| crystal | space group | system | method | rigidity modulus [GPa] | elastic modulus [GPa] |
|---|---|---|---|---|---|
| Bi16Te23 | C2/m, No. 12 | - | GGA-PBEsol | 4 | 12 |
| NaMgSb | P4/nmm, No. 129 | - | r2SCAN+rVV10 | 18 | 46 |
| NiPdAs4 | P21/c, No. 14 | - | r2SCAN+rVV10 | 69 | 175 |
| CsHf12C3N12 | C2/m, No. 12 | - | GGA-PBEsol | 46 | 119 |
| AgVO4 | C2/c, No. 15 | - | r2SCAN+U | 26 | 64 |
| Ba2Y2O5 | C2/m, No. 12 | - | r²SCAN | 44 | 116 |
| Y2MgPo4 | Pnma | - | r2SCAN+rVV10 | 16 | 42 |
| CdBe4Te5 | I-4, No. 82 | - | r²SCAN | 34 | 84 |
| Sc4O5 | I4/m, No. 87 | nonmagnetic calculation | r²SCAN | 103 | 258 |
| Co2Cr3O12 | P21/c | - | r²SCAN | 48 | 109 |
| CsLi2TaSi4O12 | C2, No. 5 | - | r²SCAN | 44 | 107 |
| Mo5Ge3 | I4/mcm, No. 140 | - | r²SCAN | 106 | 276 |